Computed values

* unsupported 6-cation-layer HfO₂ (101) slab cleaved from the tetragonal P42/nmc phase, indexed on a 3.6 × 3.6 × 5.2 Å cell, with 2 H2O taken up on each face, doped with 1 Ti for Hf per 45 Å² cell, dopants in the outermost cation layer at the face with the lower vacuum level before doping: LDA on r2SCAN+rVV10 geometries (remark: not checked against measurements; includes the doped film's leaving its phase) energy to dissolve rutile TiO₂ in the host and precipitate monoclinic HfO₂ -0.104 eV per Ti
* fluorinated bixbyite Y2O3(111), with 3.1 F per nm², reaction Y* + CO(g) → Y(CO)* at a top Y atom (originally bonded to 3 O and 3 F), 1.94 nm² cell: HSE06-D3(BJ)//r2SCAN+rVV10 (remark: not checked against measurements; a state may be metastable) reaction energy of the ligand uptake step -0.21 eV
* gas-phase RuHF₄ + SiH₄ ligand-exchange product complex before dissociation into RuH₂F₃ and SiH₃F, quartet: ωB97X-V Hirshfeld group charge Q of the atoms originating from the first reactant -0.23 e, α minus β electron population on the first reactant's atoms 2.76
* bare CoSi2(111), ending in a Si-Co-Si trilayer, ordered monolayer of the phosphonic acid C12H27O3P (R-PO(OH)2 → RPO3H* + ½ H2, R = dodecyl), 4.1 molecules per nm², 2 per cell: rev-vdW-DF2 (remark: not checked against measurements; a proton has passed between the heads, so the equation gives their average form; includes a rearrangement of the surface) reaction energy per molecule relative to the uncoated surface and gas-phase molecules (negative = favorable) -2.97 eV, energy change per unit area on reaction of the gas with the uncoated surface (negative if energy is released) -12.2 eV/nm²
* cubic Sc₂O₃ in Ia3̄, Ce_Sc, on the 8a site with 6 O neighbours at a mean 2.12 Å: DD-RSH-CAM (remark: less sure for a partly filled d or f shell; the host's gap may be too wide; not checked against measurements) charge-state transition level (0/+) referenced to the VBM 4.24 eV, charge-state transition level (0/+) under the CBM 3.04 eV
* cubic CaF₂ in Fm3̄m, V_F, net spin 1 μB at charge 0 and 0 μB at charge -1: r2SCAN (remark: such barriers missed their lab check, and real ones can be far lower) classical barrier for electron capture at charge state 0 (configuration-coordinate diagram) 0.07 eV, Marcus-theory energy barrier to electron capture, initial charge 0 0.08 eV
* amorphous Ga-Zn oxide (Ga:Zn = 5:1), Zn atom (bonded to 5 O; to 4 O without the defect; 3.28 Å from the defect) at interstitial H (charge -1; as H on metal; nearest metals Ga at 1.5 Å, Ga at 2.4 Å, Ga at 2.6 Å, Ga at 3.0 Å and Ga at 3.1 Å): r2SCAN (remark: such values missed their lab check; a learned potential made the glass; usually not the lowest form at this charge) ⁶⁷Zn quadrupolar coupling constant C_Q 13.4 MHz, EFG asymmetry parameter η 0.66
* amorphous InZnO_x (In/Zn = 2/1), O atom (bonded to 4 In at 2.17 to 2.26 Å), defect-free, quenched sample 4: LAK on r2SCAN geometries (remark: such values missed their lab check; a learned potential made the glass; the sign means little, as η is near 1) ¹⁷O QCC (C_Q) 1.54 MHz
* O₃* → O₂* + O*, Ru(101̄5), 2.4 Me-amd nm⁻² precoverage, 1.69 nm² cell, Me-amd: N,N'-dimethylacetamidinate: harmonic transition-state theory on r2SCAN+rVV10//rev-vdW-DF2 (remark: the same calculation in rev-vdW-DF2 missed its lab check on clean surfaces' barriers; an adsorbed state may be short-lived; it may split as it lands; no saddle, as the path falls straight to the products; may be too fast, as any rise to the separated fragments isn't counted; a reactant or product has no intact minimum) log10 k_b (s⁻¹ per site, unit coverages) at 300 °C -16.1
* amorphous GaZnO_x (Ga/Zn = 1/5), O atom (bonded to 1 Ga and 2 Zn; 3.09 Å from the defect) at an O vacancy (charge 0; the missing O was bonded to 1 Ga and 3 Zn; nearest metals Zn at 1.4 Å, Zn at 1.8 Å, Zn at 1.9 Å, Ga at 3.0 Å and Zn at 3.4 Å): HSE06 on r2SCAN geometries (remark: such values missed their lab check; a learned potential made the glass; includes a lasting rearrangement of the glass) ¹⁷O QCC (C_Q) -4.56 MHz
* bare Si0.5Ge0.5(100), with buckled dimers (p(2×2)), F atom (in BF2; bonded to B; one of 2 alike) of reacted BF3 (split into BF2 (on Ge) and F (on Si)), coverage 0.82 per nm²: r2SCAN on r2SCAN+rVV10 geometries (remark: one random arrangement of the alloy; other products may be lower) ground-state QTAIM charge of F -0.83 e, F Bader charge (core-hole state, incl. hole charge) -0.03 e, core-hole-induced increase in the adsorbate's Bader electron count (overestimates CT) 0.51
* elementary step SiH₄(ads) + F(ads) → SiH₃(ads) + HF(ads) on the Si-terminated (110) surface of Mo₅Si₃: optB88-vdW//rev-vdW-DF2 (remark: not checked against measurements) energy change of the surface reaction, each species adsorbed on its own 0.75 eV
* baddeleyite (ZrO₂), (Oᵢ + Ti_Zr) complex, charge 0, atom: Zr with 8 O at 2.08 to 2.29 Å, 2.2 Å from the defect: HSE06 ΔSCF on r2SCAN geometries (remark: such values missed their lab check, which had only other elements) Zr 3d BE shift vs. pristine crystal 0.17 eV
* single Zr adatom at a close-packed step of fcc Co(100): transition-state theory on RPBE (remark: the same calculation in r2SCAN+rVV10 missed its lab check on barriers) Γ_hop per path on the terrace at 25 °C 2e+06 s⁻¹, Γ_hop per path on the terrace at 100 °C 3e+07 s⁻¹, Γ_hop per path on the terrace at 250 °C 6.8e+08 s⁻¹, Γ_hop per path on the terrace at 400 °C 3.8e+09 s⁻¹
* (V_O + F) near the interface of amorphous Al₂O₃ with overlying orthorhombic Hf₀.₅Zr₀.₅O₂(100), 0.0 Å into the amorphous Al2O3 from interface 1: HISS (remark: one site in one model; a metastable level in HSE06; the glass itself may hold the carrier; the same calculation in HSE06 missed its lab check) ε(+1/0) − E_VBM (orthorhombic Hf₀.₅Zr₀.₅O₂) 6.05 eV, ε(0/-1) − E_VBM (orthorhombic Hf₀.₅Zr₀.₅O₂) 5.98 eV
* tetragonal (P42/nmc) HfO2 with Y on 6.25% of the cation sites and compensating vacancies on 1.56% of the O sites, clamped to the polar phase's (111) plane at +3% biaxial strain, in its own lowest orientation, one quasi-random Hf30Y2O63 cell: HSE06 on r2SCAN+rVV10 geometries (remark: not checked against measurements; the tetragonal cell is distorted, and is tetragonal only on average) shift of the highest occupied level from its position in the polar Pca2_1 film, using anion alignment -0.05 eV, conduction band minimum relative to that of the polar Pca21 film (aligned at the anions) 0.74 eV
* cubic NiSi₂ in Fm3̄m, fluorite-type structure, in tension along [100], other stresses relaxed: r2SCAN (remark: past the first instability in r2SCAN) transverse strain ε_⊥ orthogonal to [010] and the load under an applied tensile strain of 40% -9.3 %, transverse strain ε_⊥ orthogonal to [010] and the load under an applied tensile strain of 42.5% -9.6 %, transverse strain ε_⊥ orthogonal to [010] and the load under an applied tensile strain of 45% -9.9 %, transverse strain ε_⊥ orthogonal to [010] and the load under an applied tensile strain of 47.5% -10.1 %, transverse strain ε_⊥ orthogonal to [010] and the load under an applied tensile strain of 50% -10.3 %, transverse strain ε_⊥ orthogonal to [010] and the load under an applied tensile strain of 52.5% -10.5 %
* amorphous InGaO_x (In/Ga = 1/2), In atom (bonded to 6 O; 3.78 Å from the defect) at an O vacancy (charge 0; the missing O was bonded to 2 In and 2 Ga; nearest metals In at 1.8 Å, Ga at 2.1 Å, Ga at 2.1 Å, In at 2.6 Å and Ga at 3.3 Å): HSE06 on r2SCAN geometries (remark: such values missed their lab check, which had only other elements; a learned potential made the glass) ¹¹⁵In C_Q -272 MHz
* amorphous InGaZnO_x (In/Ga/Zn molar ratio 1/4/1), O atom (bonded to 2 Ga and 1 Zn; to 2 Ga without the defect; 3.26 Å from the defect) at interstitial H (charge -1; as a hydroxyl; nearest metals Ga at 2.2 Å, Ga at 2.7 Å, Ga at 2.7 Å, Ga at 2.8 Å and In at 3.0 Å): HSE06 on r2SCAN geometries (remark: such values missed their lab check; a learned potential made the glass; metals trap two of the electrons, and in HSE06 such forms are almost never as stable as charge +1; includes a lasting rearrangement of the glass) ¹⁷O QCC (C_Q) 5.18 MHz
* β-Si₃N₄(0001) termination carrying 6.0 NH₂ + 6.0 NH per nm², N atom (in C4H13N2Si; bonded to 2 H and Si; accepting an H bond from N) of the adsorbed product of the step N-SiH2(NHtBu)* + NH2 → N-SiH(NH2)(NHtBu)* + H (earlier: SiH2(NHtBu)2 binds at N-H and loses NHtBu as tBuNH2), coverage 0.67 per nm²: HSE06 ΔSCF on r2SCAN+rVV10 geometries (remark: not checked against measurements; the product may have lower forms) core-level N 1s binding-energy shift (relative to N bonded to H, C and Si in gaseous SiH2(NHtBu)2) -0.78 eV
* dissociation of adsorbed CH₃CH(CH₃)OH into adsorbed CH₃C(CH₃)OH and H on Pt(111): harmonic transition-state theory on RPBE//rev-vdW-DF2 (remark: further bonds break past the saddle) log10 k_b (s⁻¹ per site, unit coverages) at 300 °C 9.9, log10 of the reaction probability per incident gas molecule at 300 °C -8.1
* the reaction RhCl3* + H* → RhCl2* + HCl* on Si-terminated MnP-type RhSi(011) (axes b < a < c) precovered with 15.2 H per nm², 1.58 nm² cell: harmonic transition-state theory on rev-vdW-DF2 (remark: this method missed its lab check on clean surfaces' barriers; an adsorbed state may be short-lived; the barrier may be too low, as DFT didn't follow the whole path; a lower path may have been missed; may be too fast, as any rise to the separated fragments isn't counted) log10 k_fwd (s⁻¹ per site, unit coverages) at 200 °C 2.1, log10 k_fwd (s⁻¹ per site, unit coverages) at 300 °C 4.3, log10 k_fwd (s⁻¹ per site, unit coverages) at 400 °C 5.8
* amorphous InGaZnO₄ with a low mass density of 4.75 g cm⁻³, In atom (bonded to 5 O; 3.20 Å from the defect) at an O vacancy (charge +2; the missing O was bonded to 2 In and 1 Ga; nearest metals Ga at 2.1 Å, In at 2.3 Å, In at 3.2 Å, In at 3.2 Å and Zn at 4.0 Å): LAK on r2SCAN geometries (remark: such values missed their lab check, which had only other elements; a learned potential made the glass; includes a lasting rearrangement of the glass) ¹¹⁵In C_Q -252 MHz
* amorphous InZnO_x (In/Zn = 1/2), Zn atom (bonded to 4 O; 2.51 Å from the defect) at interstitial H (charge -1; as a hydroxyl; nearest metals Zn at 2.3 Å, In at 2.4 Å, Zn at 2.5 Å, Zn at 2.6 Å and In at 3.1 Å): HSE06 on r2SCAN geometries (remark: such values missed their lab check; a learned potential made the glass; it may ionize in a larger cell; metals trap two of the electrons, and in HSE06 such forms are almost never as stable as charge +1; includes a lasting rearrangement of the glass) ⁶⁷Zn quadrupolar coupling constant C_Q 14.5 MHz